Simulation summary

HfSnS3Te [P3m1], Cl substituting for S (site 1 of 3), 1 in 12 | r2SCAN+D3(BJ) | substitution energy E_sub: 0.26 eV
HfMn4As2 [P4_2/mnm] | PBEsol+DMFT | largest paramagnetic-state d-shell local moment at long times: 0.718 μ_B | largest equal-time local magnetic moment of any d shell: 2.115 μ_B | quasiparticle mass renormalisation: 1.849